Simulation summary

Formula	Symmetry	Case	Method	Remark	Result
Cs₃Gd₂I₉	#194	-	PBEsol, at the ground state's structure	-	estimated energy separation from the Ce³⁺ 5d state to the conduction band minimum 0.56 eV
AgTiTaO₅ (100) surface	#2	-	r2SCAN meta-GGA	-	E_surf 0.76 J m⁻²
BeSiSb₂	#122	-	r²SCAN+rVV10	-	K0 64 GPa
K₅In₄I₉	#139	-	HSE06 with spin-orbit coupling	-	HSE06 direct–fundamental gap difference including SOC 0.00 eV; SOC-induced band gap narrowing (HSE06) 0.08 eV
YMoO₃	#62	-	r²SCAN+U+rVV10	-	ρ_calc 6.31 g/cm3; decomposition energy ΔEd (compound minus competing phases) -34 meV/atom
Mo₂Re₃O₂N₈H₅	#8	carriers: electrons	HSE06 with spin-orbit coupling where it matters, at 300 K	-	conduction-band DOS effective mass from HSE06 1.92 m0
α-ScO(OH)	-	-	HSE06 hybrid DFT	-	theoretical smallest direct band-gap energy Eg,dir 6.62 eV
Ni₉O₁₄	#2	-	r²SCAN+U	-	maximum on-site magnetic moment 1.67 μB; Js 0.00 T; energy of the lowest non-ferromagnetic order relative to the ferromagnetic state -86 meV per magnetic atom
ScNb₂O₆ (11-1) surface	#14	-	r2SCAN meta-GGA	-	r2SCAN-calculated energy of nondissociative adsorption of CH₄ -0.28 eV
perovskite PrTiO₃	-	-	HSE06 hybrid DFT	4f levels left out	theoretical smallest direct band-gap energy Eg,dir 1.97 eV
In₃GaN₄ (120) surface	#31	-	r²SCAN+rVV10	-	E_surf 1.81 J m⁻²
Sc2ZrTaOs4	P4/mmm	(102) surface	r2SCAN meta-GGA	-	E_surf 2.98 J m⁻²